First-principles data

* low-density non-crystalline InGaZnO4 (mass density 5.24 g/cm³), O atom (bonded to 2 In and 1 Ga at 1.82 to 2.24 Å), pristine structure from quench run 4: r2SCAN with semicore states (remark: such values missed their lab check; a learned potential made the glass) ¹⁷O C_Q 5.31 MHz
* Σ73 (981)[-111] symmetric tilt grain boundary in fcc Ir: r²SCAN (remark: a lower structure may exist) minimum Ir-Ir internuclear distance 2.37 Å
* a free-standing (110) film of 7 cation layers cut from rock salt (Fm-3m) ZnO, bare: r2SCAN on r2SCAN+rVV10 geometries (remark: not checked against measurements; it may have no barrier to the lower form; only metastable) surface energy γ (mean of both faces) 1.8 J/m^2, E − E_bulk(wurtzite, P63mc) 608.2 meV per cation, absolute vacuum-level difference between the two surfaces 0.00 eV
* α-Al2O3 (R-3c, no. 167), H–C defect pair (H_i–C_O), charge 0, spin 1/2, about C1 symmetry, nucleus: C with 1 H at 1.09 Å and 4 Al at 1.96 to 2.08 Å, part of the defect and with the most spin: r2SCAN on HSE06 geometries integrated spin magnetization in the atom's Voronoi volume 0.656 electrons